Computed values

At the r²SCAN+rVV10 level, cubic Ba3AsI3 shows a net moment of 0.00 μB per atom.
According to r²SCAN, AgCrZrSe4 (Imma) has a largest atomic moment of 2.96 μB, a magnetisation of 0.00 T and a lead of parallel spins over the best other order of -8 meV per magnetic atom.